Crystal  Space group  System  Method  Average volume per atom [Å3/atom]
ordered ZrMo1.5W0.5O8  P1  +0.5% biaxial strain in the (001) plane  PET-OMAD-S (machine-learned potential)  13.0
Nb2Ru  P-3m1  -  GGA-PBEsol  16.0